When D023 MnPd3 (for T = 300 K) is calculated with r²SCAN, the frequency at which the normalised accumulated lattice thermal conductivity reaches 50% is 77 1/cm and the frequency at which the normalised accumulated lattice thermal conductivity reaches 90% is 149 1/cm.
When Ba3 Cr2 Mo1 O9 (space group P63/mmc, No. 194) (for T = 600 K) is calculated with r²SCAN+U, the frequency at which the normalised accumulated lattice thermal conductivity reaches 50% is 61 1/cm and the frequency at which the normalised accumulated lattice thermal conductivity reaches 90% is 242 1/cm.
When MnSb2O4 (space group P42/mbc) (at 600 K) is calculated with r²SCAN+U, the frequency at which the normalised accumulated lattice thermal conductivity reaches 50% is 41 1/cm and the frequency at which the normalised accumulated lattice thermal conductivity reaches 90% is 255 1/cm.
We ran r²SCAN+rVV10 on K2 Mg1 S6 Sn2 (space group C2/m, No. 12) (for T = 300 K) and found that its frequency at which the normalised accumulated lattice thermal conductivity reaches 50% is 48 1/cm and its frequency at which the normalised accumulated lattice thermal conductivity reaches 90% is 148 1/cm.
When Co1 Ni3 Si8 (space group Pm-3m, No. 221) (for T = 600 K) is calculated with r²SCAN, the frequency at which the normalised accumulated lattice thermal conductivity reaches 50% is 143 1/cm and the frequency at which the normalised accumulated lattice thermal conductivity reaches 90% is 310 1/cm.
We ran r²SCAN on As1 Ca1 P1 (space group C2, No. 5) (for T = 300 K) and found that its frequency at which the normalised accumulated lattice thermal conductivity reaches 50% is 60 1/cm and its frequency at which the normalised accumulated lattice thermal conductivity reaches 90% is 124 1/cm.
When Cu2 La1 O4 (space group C2/c, No. 15) (for T = 600 K) is calculated with r²SCAN, the frequency at which the normalised accumulated lattice thermal conductivity reaches 50% is 62 1/cm and the frequency at which the normalised accumulated lattice thermal conductivity reaches 90% is 158 1/cm.
When Ca1 Sb2 Sr1 Zn1 (space group Cmc21, No. 36) (for T = 600 K) is calculated with r²SCAN+rVV10, the frequency at which the normalised accumulated lattice thermal conductivity reaches 50% is 43 1/cm and the frequency at which the normalised accumulated lattice thermal conductivity reaches 90% is 133 1/cm.
When Bi1 In1 S4 Zn1 (space group Imma, No. 74) (for T = 300 K) is calculated with r²SCAN, the frequency at which the normalised accumulated lattice thermal conductivity reaches 50% is 27 1/cm and the frequency at which the normalised accumulated lattice thermal conductivity reaches 90% is 80 1/cm.
We ran r²SCAN+rVV10 on Dy1 K1 S2 (space group R-3m, No. 166) (for T = 600 K) and found that its frequency at which the normalised accumulated lattice thermal conductivity reaches 50% is 63 1/cm and its frequency at which the normalised accumulated lattice thermal conductivity reaches 90% is 125 1/cm.
We ran r²SCAN on cubic Si3N4 (for T = 300 K) and found that its frequency at which the normalised accumulated lattice thermal conductivity reaches 50% is 178 1/cm and its frequency at which the normalised accumulated lattice thermal conductivity reaches 90% is 414 1/cm.
When As2 Sr2 Zn1 (space group Ibam, No. 72) (for T = 300 K) is calculated with r²SCAN+rVV10, the frequency at which the normalised accumulated lattice thermal conductivity reaches 50% is 45 1/cm and the frequency at which the normalised accumulated lattice thermal conductivity reaches 90% is 124 1/cm.
We ran r²SCAN+rVV10 on Br9 Rb3 Rh2 (space group P63/mmc, No. 194) (for T = 300 K) and found that its frequency at which the normalised accumulated lattice thermal conductivity reaches 50% is 20 1/cm and its frequency at which the normalised accumulated lattice thermal conductivity reaches 90% is 59 1/cm.
We ran r²SCAN on O12 Pb4 Ti3 Zr1 (space group I4mm, No. 107) (for T = 300 K) and found that its frequency at which the normalised accumulated lattice thermal conductivity reaches 50% is 50 1/cm and its frequency at which the normalised accumulated lattice thermal conductivity reaches 90% is 353 1/cm.
When Cu1 Ge1 Rh1 S4 (space group Imma, No. 74) (for T = 300 K) is calculated with r²SCAN, the frequency at which the normalised accumulated lattice thermal conductivity reaches 50% is 52 1/cm and the frequency at which the normalised accumulated lattice thermal conductivity reaches 90% is 125 1/cm.
We ran r²SCAN+rVV10 on Ba1 Ga2 Se4 (space group I422, No. 97) (for T = 600 K) and found that its frequency at which the normalised accumulated lattice thermal conductivity reaches 50% is 47 1/cm and its frequency at which the normalised accumulated lattice thermal conductivity reaches 90% is 133 1/cm.
We ran r²SCAN on MgInRhO4 (space group P4122) (at 300 K) and found that its frequency at which the normalised accumulated lattice thermal conductivity reaches 50% is 62 1/cm and its frequency at which the normalised accumulated lattice thermal conductivity reaches 90% is 121 1/cm.
We ran r²SCAN+rVV10 on Pt1 Se2 (space group R-3m, No. 166) (for T = 600 K) and found that its frequency at which the normalised accumulated lattice thermal conductivity reaches 50% is 72 1/cm and its frequency at which the normalised accumulated lattice thermal conductivity reaches 90% is 124 1/cm.
When Ca1 O6 Ru1 Sr1 Y1 (space group Pc, No. 7) (for T = 600 K) is calculated with r²SCAN, the frequency at which the normalised accumulated lattice thermal conductivity reaches 50% is 58 1/cm and the frequency at which the normalised accumulated lattice thermal conductivity reaches 90% is 188 1/cm.
When Ba2 Cu3 O5 (space group Cmmm, No. 65) (for T = 600 K) is calculated with r²SCAN, the frequency at which the normalised accumulated lattice thermal conductivity reaches 50% is 61 1/cm and the frequency at which the normalised accumulated lattice thermal conductivity reaches 90% is 231 1/cm.
We ran r²SCAN on Ba1 Ge1 N2 (space group Cmce, No. 64) (for T = 600 K) and found that its frequency at which the normalised accumulated lattice thermal conductivity reaches 50% is 58 1/cm and its frequency at which the normalised accumulated lattice thermal conductivity reaches 90% is 607 1/cm.
When Au2 Nb3 (space group I4/mmm, No. 139) (for T = 300 K) is calculated with r²SCAN, the frequency at which the normalised accumulated lattice thermal conductivity reaches 50% is 51 1/cm and the frequency at which the normalised accumulated lattice thermal conductivity reaches 90% is 159 1/cm.
When Sr5Se4S (space group I4/mmm) (at 300 K) is calculated with r²SCAN+rVV10, the frequency at which the normalised accumulated lattice thermal conductivity reaches 50% is 68 1/cm and the frequency at which the normalised accumulated lattice thermal conductivity reaches 90% is 123 1/cm.
When B2 Ba1 C2 (space group I4/mcm, No. 140) (for T = 300 K) is calculated with r²SCAN, the frequency at which the normalised accumulated lattice thermal conductivity reaches 50% is 260 1/cm and the frequency at which the normalised accumulated lattice thermal conductivity reaches 90% is 603 1/cm.
We ran r²SCAN+rVV10 on Ca1 Se1 Sr1 Te1 (space group R3m, No. 160) (for T = 600 K) and found that its frequency at which the normalised accumulated lattice thermal conductivity reaches 50% is 57 1/cm and its frequency at which the normalised accumulated lattice thermal conductivity reaches 90% is 110 1/cm.
We ran r²SCAN+rVV10 on La1 Sc1 Se6 Y2 (space group R3, No. 146) (for T = 300 K) and found that its frequency at which the normalised accumulated lattice thermal conductivity reaches 50% is 28 1/cm and its frequency at which the normalised accumulated lattice thermal conductivity reaches 90% is 107 1/cm.
When sulvanite-type Cu3TaS4 (for T = 300 K) is calculated with r²SCAN, the frequency at which the normalised accumulated lattice thermal conductivity reaches 50% is 38 1/cm and the frequency at which the normalised accumulated lattice thermal conductivity reaches 90% is 71 1/cm.
When zircon-type TbAsO4 (for T = 600 K) is calculated with r²SCAN, the frequency at which the normalised accumulated lattice thermal conductivity reaches 50% is 65 1/cm and the frequency at which the normalised accumulated lattice thermal conductivity reaches 90% is 171 1/cm.
When Fe1 Mn1 O12 P4 (space group C2/c, No. 15) (for T = 300 K) is calculated with r²SCAN+U, the frequency at which the normalised accumulated lattice thermal conductivity reaches 50% is 77 1/cm and the frequency at which the normalised accumulated lattice thermal conductivity reaches 90% is 295 1/cm.
We ran r²SCAN+U on brownmillerite La2Co2O5 (for T = 300 K) and found that its frequency at which the normalised accumulated lattice thermal conductivity reaches 50% is 44 1/cm and its frequency at which the normalised accumulated lattice thermal conductivity reaches 90% is 168 1/cm.
When Al9 Co2 (space group P21/c, No. 14) (for T = 600 K) is calculated with r²SCAN, the frequency at which the normalised accumulated lattice thermal conductivity reaches 50% is 78 1/cm and the frequency at which the normalised accumulated lattice thermal conductivity reaches 90% is 190 1/cm.
We ran r²SCAN on A-type Lu2O3 (space group P-3m1) (at 300 K) and found that its frequency at which the normalised accumulated lattice thermal conductivity reaches 50% is 68 1/cm and its frequency at which the normalised accumulated lattice thermal conductivity reaches 90% is 375 1/cm.